[PBEsol] Zr2B [R-3m, #166]: theoretical VBM–CBM gap = 0.0 eV
[BEEF-vdW] GaSb3N3As [P3m1, #156]: theoretical VBM–CBM gap = 0.0 eV
[rVV10] NaSnCl3 [Cmc21]: theoretical VBM–CBM gap = 2.5 eV
[BEEF-vdW] MgAg2GeS4 [I-4]: theoretical VBM–CBM gap = 1.3 eV
[HSE06] Zn3S2Te [P3m1], -1% biaxial strain in the (0001) plane: theoretical VBM–CBM gap = 1.2 eV
[DD-r2SCANH+SOC] AgCsF2 [R-3m, #166]: theoretical VBM–CBM gap = 7.1 eV
[HSE06] CaMg2Ga2N4 [Cm]: theoretical VBM–CBM gap = 2.9 eV
[r²SCAN] Ta2CB [P-6m2, #187]: theoretical VBM–CBM gap = 0.0 eV